Task: estimate the DFT (PBEsol) result for ZnLi2GeS4 (Fmm2) (remark: doubtful: it relaxed to a cell whose proportions differ from the given one's by over 8%).
Answer: mean electron effective mass 0.32 m_e

Q: What does N12 give for Ca2Hf3O8 (C2/m)?
A: The mean electron effective mass is 1.03 m_e.

Task: estimate the WC result for Al4GaP2As3 (Cm) (remark: doubtful).
Answer: mean electron effective mass 0.32 m_e

Task: estimate the rev-vdW-DF2 result for CsAg2BrCl2 (Cmcm).
Answer: mean electron effective mass 0.40 m_e

Task: estimate the HISS result for LuYO3 (R-3).
Answer: mean electron effective mass 0.46 m_e

Task: estimate the r2SCAN meta-GGA result for Tl4CdHgSi2Te8 (P-42m).
Answer: mean electron effective mass 0.19 m_e

Q: What does DFT (PBEsol) give for Ti2Ca2SO5 (Fmm2) (remark: doubtful)?
A: The mean electron effective mass is 1.84 m_e.

Q: What does HISS give for an atomically thin sheet of HfSSe (C2/m) (thickness of 5 layers)?
A: The mean electron effective mass is 0.37 m_e.

Q: What does r2SCAN+rVV10 give for SnGeBi4Te8 (P2/m)?
A: The mean electron effective mass is 0.15 m_e.

Q: What does DFT (PBEsol) give for RbKCs2Te4Se2 (Cm) (remark: doubtful: the gap is so narrow that the bands may be inverted)?
A: The mean electron effective mass is 0.32 m_e.

Task: estimate the AM05 result for SnSi5N8 (F-43m).
Answer: mean electron effective mass 0.47 m_e

Task: estimate the PBEsol+D3(BJ) result for Ca2Ag3AuGe2S4Se4 (P2).
Answer: mean electron effective mass 0.30 m_e